the aqueous cleavage of the Si-N bond of Si(OSiH3)(NH2)2-NHSiH3 (a cluster model of silicon oxynitride) by water (helped by H3PO4) (3 further explicit waters, etchant at 1 mol/L, associative path) was studied in ωB97M-V/SMD//B3LYP-D4 (remark: this method missed its lab check; no saddle was found, so a constrained structure stands in for it), where its ΔG of TS1 for Si-O bond formation at 25 °C with respect to the separate reactants equals 12.6 kJ/mol. the aqueous cleavage of the Si-Si bond of Si(SiH3)3-SiH3 (a cluster model of silicon) by water (helped by H3PO4) (3 further explicit waters, etchant at 1 mol/L, associative path) was studied in PBE0-D3(BJ)/SMD//B3LYP-D4 (remark: this method missed its lab check; in ωB97M-V/SMD it lies below a neighboring minimum, so is no barrier from that side), where its Gibbs free energy of the first transition state (Si-O bond formation and 2 H transfers) relative to the separated reactants at 25 °C equals 141.9 kJ/mol and its Gibbs energy ΔG of transition state 3 (involving 2 hydrogen transfers) at 25 °C referenced to the reactants at infinite separation equals 153.6 kJ/mol. Ge-O bond breaking by F⁻(aq) in SiGe modeled as a GeH₂(SiH₃)-OH cluster (3 further explicit waters, etchant at 1 mol/L, associative path) was studied in ωB97M-V/SMD//B3LYP-D4 (remark: this method missed its lab check; no saddle was found, so a constrained structure stands in for it), where its ΔG of TS1 for Ge-F bond formation at 25 °C with respect to the separate reactants equals 65.7 kJ/mol and its Gibbs energy of the Ge–O cleavage/H-transfer transition state TS2 at 25 °C relative to the reactants at infinite separation equals 86.5 kJ/mol. Within LC-ωPBE-D3(BJ)/SMD//B3LYP-D4, the aqueous cleavage of the Si-C bond of Si(OH)₃-CH₂F (a cluster model of a low-k film, as made or after a plasma) by water (3 further explicit waters, in pure water, associative path) (remark: this method missed its lab check; in ωB97M-V/SMD it lies below a neighboring minimum, so is no barrier from that side) is found to have a Gibbs free energy of the first transition state (Si-O bond formation and 2 H transfers) relative to the separated reactants at 25 °C of 82.1 kJ/mol. Within ωB97M-V/C-PCM//B3LYP-D4, H₃O⁺-mediated Si–O bond hydrolysis in Si(CH₃)(OH)₂–OH (low-k SiCOH cluster model) in aqueous solution (3 further explicit waters, etchant at 1 mol/L, associative path) (remark: this method missed its lab check; in ωB97M-V/SMD it lies below a neighboring minimum, so is no barrier from that side; probably too high, as the hydronium must stay beside the bond) is found to have a ΔG‡(TS1) vs. separated reactants (Si–O formation + H transfer, 25 °C) of 70.0 kJ/mol and a Gibbs energy of the Si–O cleavage/H-transfer transition state TS2 at 25 °C relative to the reactants at infinite separation of 67.1 kJ/mol. HO₂⁻ attack on the Ti-N bond of Ti(OH)₃-NH₂ in water, with the O-O bond of HO₂⁻ kept intact (cluster model of an oxidised Ti nitride surface) (3 further explicit waters, etchant at 1 mol/L, a path on which the metal first binds the new group) was studied in ωB97M-V/C-PCM//B3LYP-D4 (remark: this method missed its lab check; includes the metal's uptake of water; the metal may hold too few waters), where its Gibbs free energy of the first transition state (Ti-O bond formation and 2 H transfers) relative to the separated reactants at 25 °C equals -25.1 kJ/mol, its ΔG of TS2 vs. separated reactants (Ti–N cleavage, 25 °C) equals -50.0 kJ/mol and its G(product complex) − G(separated reactants) at 25 °C equals -91.2 kJ/mol. Within PBE0-D3(BJ)/SMD//B3LYP-D4, the aqueous-phase silicon–carbon bond oxidation of Si(OSiH₃)(OH)₂-CH₃ (a model cluster for a low-dielectric-constant organosilicate) with H₂O₂ as the oxidant (3 further explicit waters, etchant at 1 mol/L, multistep oxidation) (remark: this method missed its lab check; in ωB97M-V/SMD it lies below a neighboring minimum, so is no barrier from that side) is found to have a Gibbs free energy of the first transition state (Si-O bond formation and 2 H transfers) relative to the separated reactants at 25 °C of 92.2 kJ/mol. Si-N bond breaking by HF₂⁻(aq) in SiBN modeled as a Si(NH₂)₃-NHBH₂ cluster (3 further explicit waters, etchant at 1 mol/L, associative path) was studied in r2SCAN-D4/SMD//B3LYP-D4 (remark: this method missed its lab check), where its ΔG‡(TS1) vs. separated reactants (Si–F formation + H transfer, 25 °C) equals 48.3 kJ/mol, its ΔG_IM relative to the sum of the isolated reactants (adduct intermediate, T = 25 °C) equals 41.8 kJ/mol and its Gibbs energy of the Si–N cleavage/H-transfer transition state TS2 at 25 °C relative to the reactants at infinite separation equals 48.1 kJ/mol. Within ωB97M-V/C-PCM//B3LYP-D4, the aqueous cleavage of the Si-O bond of Si(CH3)2(OH)-OH (a cluster model of a low-k organosilicate) by acid hydrolysis with H3O⁺ (3 further explicit waters, etchant at 1 mol/L, associative path) (remark: this method missed its lab check; in ωB97M-V/SMD it lies below a neighboring minimum, so is no barrier from that side; probably too high, as the hydronium must stay beside the bond) is found to have a ΔG‡(TS1) vs. separated reactants (Si–O formation + H transfer, 25 °C) of 70.7 kJ/mol and a Gibbs energy of the Si–O cleavage/H-transfer transition state TS2 at 25 °C relative to the reactants at infinite separation of 69.2 kJ/mol. Within PBE0-D3(BJ)/SMD//B3LYP-D4, Ge-O bond breaking by H2O in the water-solvated GeH(SiH₃)₂-OH cluster model of SiGe (3 further explicit waters, in pure water, associative path) (remark: this method missed its lab check; in ωB97M-V/SMD it lies below a neighboring minimum, so is no barrier from that side) is found to have a Gibbs free energy of the first transition state (Ge-O bond formation and 2 H transfers) relative to the separated reactants at 25 °C of 96.3 kJ/mol and a Gibbs free energy ΔG at 25 °C of the second transition state, involving cleavage of the Ge–O bond and 2 hydrogen transfers, referenced to infinitely separated reactants of 95.7 kJ/mol. Within ωB97M-V/SMD//B3LYP-D4, Ge–Ge oxidation in Ge(OH)F₂–GeH₃ (Ge cluster model) by CH3CO3H(aq) (3 further explicit waters, etchant at 1 mol/L, multistep oxidation) (remark: this method missed its lab check; no saddle was found, so a constrained structure stands in for it) is found to have a Gibbs free energy of the first transition state (Ge-O bond formation and Ge-Ge bond cleavage) relative to the separated reactants at 25 °C of 35.5 kJ/mol. Within ωB97M-V/SMD//B3LYP-D4, Si–O bond cleavage in Si(OH)₃-OSi(NH₂)₃ (silicon oxynitride cluster model) by H2O in aqueous solution (3 further explicit waters, in pure water, associative path) (remark: this method missed its lab check; in ωB97M-V/SMD it lies below a neighboring minimum, so is no barrier from that side) is found to have a ΔG of TS1 for Si-O bond formation at 25 °C with respect to the separate reactants of 56.4 kJ/mol.